Simulation summary

| compound | space group | method | ΔHf [eV/atom] |
|---|---|---|---|
| trieuropium tetrasulfide | I4̄3d, cubic | DFT-r2SCAN | -2.2 |